Simulation summary

1. vacuum-separated ZrO2 (111) slab containing 4 cation layers and constructed from the monoclinic structure (space group P21/c), without adsorbed species: HSE06 on r2SCAN+rVV10 geometries (remark: not checked against measurements) surface energy σ (mean of both faces) 1.2 J/m2, total energy relative to the bulk m-phase (P21/c) 480.4 meV per cation, abs. face-to-face vacuum-level offset 0.00 eV
2. a free-standing (101) film of 5 cation layers cut from tetragonal (P42/nmc) HfO2, indexed on a 3.6 × 3.6 × 5.2 Å cell, with 6 H2O taken up on each face per 45 Å² cell: r2SCAN on r2SCAN+rVV10 geometries (remark: the same calculation in r2SCAN+rVV10 missed its lab check) surface energy σ (mean of both faces, relative to the crystal and free H2O at 0 K) -0.8 J/m2, [E(slab + n H2O) − E(bare slab) − n E(H2O)]/n -0.993 eV